Computed values

Crystal & Space group & System & Method & Remark & Result \\
\hline
AlN(0001) with every top Al capped, three quarters by NH2 and one quarter by NH3 & - & recoil ejection of NH3 from the surface, kick along the outward normal to the group NH3 as a whole, which has 1 N-Al bond to the surface and whose N lies 0.61 Å below the highest atom, 1.00 nm² cell at 0 K & r2SCAN molecular dynamics & not checked against measurements; may be off, as the trajectory didn't conserve energy well & estimated kinetic energy of outward center-of-mass motion of escaped NH3 for a recoil of 2.618 eV 0.01 eV \\
Ar diffusion along the Σ5 (210)[001] symmetric tilt grain boundary in fcc Rh & - & - & RPBE & the same calculation in r2SCAN missed its lab check; may depend on the cell's width & Em of the Ar interstitial/interstitialcy along [1-20] 1.26 eV \\
a free-standing (111) film of 6 cation layers cut from cubic (fluorite, Fm-3m) CeO2 & - & 1×2 cell, bare, doped with 2 Y for Ce and 1 O vacancy per 102 Å² cell, dopants in the outermost cation layer & one-shot HSE06 on r2SCAN+rVV10 orbitals and geometries & not checked against measurements & solution energy (taking up bixbyite Y2O3 and giving off fluorite CeO2) 0.273 eV per Y \\
Mo/1T-SnS2 monolayer with one upper-face S monovacancy (one Mo atom, no substrate) & - & at the transition state for passing through & r2SCAN+rVV10 & - & height above the mid-plane of the sheet 1.06 Å; Hirshfeld magnetic moment of Mo 1.89 Bohr magnetons \\
carbon & Fd-3m, No. 227 & substitutional Mg impurity adjacent to a substitutional Sn impurity (Mg_{C}–Sn_{C}), charge -2 & r²SCAN & such values missed their lab check; one k-point can split like atoms by about 0.3 eV & initial-state C 1s core-level shift ΔEB with respect to the perfect crystal for the atom at 1.6 Å from the defect centre -6.38 eV; average change in carbon 1s binding energy from its perfect-crystal value for 2 atoms 1.8 Å from the defect center (initial-state approximation) -3.29 eV; initial-state C 1s core-level shift ΔEB with respect to the perfect crystal for the atom at 2.5 Å from the defect centre -2.14 eV; initial-state ΔEB(C 1s) w.r.t. perfect crystal (avg. of 2 atoms at r = 2.6 Å from defect center, lower-valued of 2 site types at this r) -1.47 eV; carbon 1s initial-state chemical shift in binding energy, referenced to the perfect lattice and averaged over the 2 atoms in the higher-valued of 2 distinct sets lying 2.6 Å from the centre of the defect -0.86 eV; average change in carbon 1s binding energy from its perfect-crystal value for 2 atoms 2.7 Å from the defect center (initial-state approximation) -3.41 eV \\
a-Ga-Zn-O (cation ratio Ga:Zn = 1:5) & - & O atom (bonded to 4 Zn at 1.94 to 2.03 Å), defect-free, quenched sample 4 & LAK on r2SCAN geometries & such values missed their lab check; a learned potential made the glass & NQCC C_Q for ¹⁷O -2.55 MHz \\
amorphous InGaZnO4 surface with 6.9 OH groups per nm² & - & band of the bend of OH bonded to Ga (mixed with the Mo-O stretch of OH bonded to Mo; one mode per cell) at the reacting site after the step O-MoO2Cl* + H2O → O-MoO2(OH)* + HCl (earlier: MoO2Cl2 binds at O-H and loses Cl as HCl), 1.2 nm² cell & rev-vdW-DF2 & not checked against measurements; one small patch, and a learned potential made the glass; the product may have lower forms & infrared intensity I⊥ (per cell, field perpendicular to the surface plane) 1.0 km/mol \\
amorphous multicomponent oxide with In, Ga and Zn cations in a mole ratio of 2:1:3 & - & In atom (bonded to 6 O; 3.60 Å from the defect) at an O vacancy holding one H (charge -1; as H on metal; the missing O was bonded to 2 In and 2 Zn; nearest metals Zn at 1.5 Å, In at 1.7 Å, Zn at 2.1 Å, In at 2.5 Å and In at 3.5 Å) & r²SCAN & not checked against measurements; a learned potential made the glass; it may ionize in a larger cell; metals trap two of the electrons, and in HSE06 such forms are almost never as stable as charge +1; without the cell's charged background, about 0.2 eV higher per unit of positive charge; with the core hole its sign may differ & In 1s XPS binding energy shift (initial-state approximation) referenced to the mean of all In sites in the defect-free film -0.37 eV; In 1s BE shift (initial state only, same atom, defective minus pristine) -0.05 eV \\
the product complex of the gas-phase protolysis Co(EtCp)2 + CH3OH → Co(CH3O)(EtCp) + EtCpH & - & doublet; EtCpH: 1-ethylcyclopentadiene & PW6B95-D3(BJ)//ωB97X-D3(BJ) & not checked against measurements & ΔH_298 with respect to the isolated reactants 59.4 kJ mol⁻¹ \\
gaseous Al(OH)(Me-amd)2 & - & name: bis(N,N'-dimethylacetamidinato)(hydroxo)aluminium & ωB97X-D3(BJ) & - & zero-point energy 7.586 eV \\
pre-reactive complex in the gas-phase reaction of Ti(CH3)Cl3 with (CH3)2NNH2 forming Ti(CH3N(CH3)NH)Cl3 and CH4 & - & singlet & PBE0-D3(BJ)//ωB97X-D3(BJ) & not checked against measurements & ΔH_298 with respect to the isolated reactants -63.4 kJ mol⁻¹ \\
Re & P63/mmc & free-standing 0.77 nm diameter [10-10] nanowire, 15 atoms per repeat & r²SCAN & not checked against measurements & excess energy with respect to bulk at 0 K 1.707 eV/atom; excess energy per unit nominal surface area at 0 K 3.57 J/m^2 \\
α-cristobalite SiO2(101) slab bearing 4.9 single silanols (≡Si-OH) per square nanometer of surface & - & band of the O-H stretch of hydrogen-bonded OH bonded to Si (one mode per cell) at the reacting site before the step O-Hf(OMe)3* + H2S → O-Hf(OMe)2(SH)* + MeOH (earlier: Hf(OMe)4 monomer binds at O-H and loses OMe as MeOH), 1.6 nm² cell & rev-vdW-DF2 & such values missed their lab check in r2SCAN+rVV10 & vibrational frequency in the harmonic approximation 3260 cm^-1 \\
6-atom Pt nanocluster on W(110) with O occupying threefold hollows in a (2×1) superstructure at 50% of a monolayer & - & lowest flat-lying form & r2SCAN+rVV10 & the flat form isn't level & minimum intra-cluster Pt-Pt bond length 2.73 Å; shortest adsorbate–O(surface) distance 1.96 Å; Bader net charge on the supported cluster (positive = electron-deficient) -2.36 e; net spin magnetization of the cluster by Hirshfeld partitioning 0.0 Bohr magnetons; E_adh (vs. isolated cluster at its as-adsorbed geometry, positive if bound) 20.99 eV \\
hafnia & Pca21, No. 29 & Si substituting for Hf (Si_{Hf}), net spin 1 μB at charge -1 and 0 μB at charge -2 & r²SCAN & such values missed their lab check & PL band width W(0 K) for hole capture by the -2 state 0.59 eV \\
hexagonal lanthana & P-3m1, No. 164 & Cu substituting for La (Cu_{La}), charge -1, spin 1/2, about Cs symmetry, nucleus: O with 1 Cu at 2.12 Å and 5 La at 2.63 to 2.94 Å, 2.12 Å from the atom with the most spin & HSE & - & Fermi contact hyperfine coupling a_iso of ¹⁷O -37.6 MHz; anisotropic ¹⁷O hyperfine coupling constant b (A∥ = a + 2b) -17.1 MHz; ¹⁷O quadrupole coupling constant -3.50 MHz; η 0.06; net spin within the atom's Voronoi cell 0.101 electrons; spin-up minus spin-down s occupation in the atom's PAW sphere 0.005 electrons \\